When SiMe2Cl2 adsorbed on α-cristobalite SiO2(101) with 2.4 OSiMe3 and 2.4 OH per nm² (molecularly adsorbed at 0.61 per nm²) is calculated with rev-vdW-DF2//r2SCAN+rVV10 (remark: not checked against measurements; one of several forms of this termination), the adsorption energy (negative if bound) is -0.38 eV. When HfCl4 adsorbed on Si(100)-(2×1), with one Br on each dimer atom (coverage 0.85 per nm², intact) is calculated with CCSD(T)-corrected RPA+rSE//r2SCAN+rVV10 (remark: not checked against measurements), the adsorption energy (negative if bound) is -0.38 eV.